Computed values

r2SCAN gives PbBaS2 in P2_1/c a density of 5.43 g/cm³, an energy above competing phases of -6 meV/atom and a cohesive energy of 4.25 eV/atom.
r2SCAN predicts that Pt4Mg2Ge in P4/mmm has a net magnetic moment of 0.00 μB per atom.
HSE06 predicts that Ga2Ca4As2Te3 in R-3m has a calculated least direct gap of 0.43 eV and a calculated band gap with spin-orbit coupling of 0.34 eV.
r2SCAN gives the (100) surface of NaRhSi2O6 in C2/c (remark: may be polar) a surface energy of 1.37 J/m².
HSE06 predicts that Li3SrCaPN4 in P21 has a net magnetic moment of 0.00 μB per atom.
r2SCAN gives skutterudite CoAs3 in Im-3 a density of 6.83 g/cm³, an energy above competing phases of -77 meV/atom and a cohesive energy of 3.62 eV/atom. In experiments on it, the density is 6.73 g/cm³ (skutterudite).
r2SCAN gives Na2N2O5 in C2 (treated as non-magnetic) a formation energy of -0.94 eV per atom.
r2SCANh gives CuCa4AsS3 in P6_3/mmc a net magnetic moment of 0.00 μB per atom.